Calculated properties

Q: What does r²SCAN give for the (110) surface of Pd (space group Fm-3m) (ending in Pd over Pd)?
A: The tensile surface stress averaged over directions is 1.3 N/m.

Q: What does r²SCAN give for the Tb5Si3B (10-10) surface (space group P63/mcm) (Si-terminated, with Tb beneath)?
A: The tensile surface stress averaged over directions is 1.0 N/m.

Task: estimate the r²SCAN result for the CaMg2Ag2Sn2 (0001) surface (space group R-3m) (terminated by a half-occupied layer of Ca, with Sn beneath).
Answer: tensile surface stress averaged over directions -0.2 N/m

Q: What does r²SCAN give for the (100) surface of FeCr2S4 (space group C2/m) (ending in Cr over 2 S)?
A: The tensile surface stress averaged over directions is -0.6 N/m.